Calculated properties

Within r2SCAN meta-GGA, Cs6OTe2 [P-3m1] (remark: doubtful) is found to have a directional harmonic mean hole mass ⟨1/mh*⟩⁻¹ of 1.770 m_e.

Within PBEsol+D3(BJ), AlGa3S2Se4 [Cm] is found to have a directional harmonic mean hole mass ⟨1/mh*⟩⁻¹ of 0.442 m_e.

In5GaP4Sb2 [C222] was studied in r2SCAN meta-GGA, where its directional harmonic mean hole mass ⟨1/mh*⟩⁻¹ equals 0.096 m_e.

Cs2SeCl4Br2 [I4/mmm] was studied in DFT-LDA (remark: doubtful), where its directional harmonic mean hole mass ⟨1/mh*⟩⁻¹ equals 2.278 m_e.

B7NP6 [R3] was studied in DFT (PBEsol), where its directional harmonic mean hole mass ⟨1/mh*⟩⁻¹ equals 0.393 m_e, its modulus of rigidity (Hill average) equals 175.5 GPa, its Hill-averaged Young's modulus equals 400.3 GPa, its elastic constant C11 equals 433.0 GPa and its elastic constant C12 equals 69.37 GPa.

As2S2Se [R-3m] was studied in vdW-DF-cx, where its directional harmonic mean hole mass ⟨1/mh*⟩⁻¹ equals 0.236 m_e.

Within r2SCAN meta-GGA, Al5Sb3Se3 [Pmm2] is found to have a directional harmonic mean hole mass ⟨1/mh*⟩⁻¹ of 0.288 m_e.

Within DFT-LDA, BaGa2O4 (barium gallate) [P6_322] is found to have a directional harmonic mean hole mass ⟨1/mh*⟩⁻¹ of 0.906 m_e.